First-principles data

SevenNet-0 (machine-learned potential) predicts that CoCu11 [C2/m] (under biaxial strain of +3% in the (010) plane) has an elastic strain energy of 11.84 meV/atom and a mean in-plane normal stress in the tension-positive convention of 5.357 GPa.
MACE-MPA-0 (machine-learned potential) predicts that AlO5Ti2 [Cmcm] has a ΔH_f of -3.12 eV atom⁻¹.